{"compound": "bare Ru(0001) slab", "system": "surface Ru atom (bonded to 9 Ru, and to C of the adsorbate; level with the adsorbate-free surface's top heavy atom; one of 6 alike) beside reacted GaMe3 (split into CH3Ga (on Ru) and 2 × CH3 (on Ru)), surface coverage 0.99 nm⁻²", "method": "RPBE ΔSCF on r2SCAN+rVV10 geometries", "remark": "its lab check passed, but had no case like this; other products may be lower", "Ru 3d5/2 XPS peak position on a Fermi-referenced binding-energy scale calibrated with one measured line [eV]": 279.79, "Ru 3d5/2 binding energy shift relative to the substrate peak [eV]": -0.20}
{"compound": "pristine RuAl(110)", "system": "surface Ru atom (bonded to 6 Al and 4 Ru, and to C of the adsorbate; 0.1 Å above the adsorbate-free surface's top heavy atom) beside reacted GaMe3 (split into CH3Ga (on Ru), CH3 (on Ru) and CH3 (on Al and Ru)), surface coverage 1.00 nm⁻²", "method": "PBEsol ΔSCF on r2SCAN+rVV10 geometries", "remark": "its lab check passed, but had no case like this; its calibration, in a metal, may not carry over; other products may be lower", "Ru 3d5/2 XPS peak position on a Fermi-referenced binding-energy scale calibrated with one measured line [eV]": 278.80}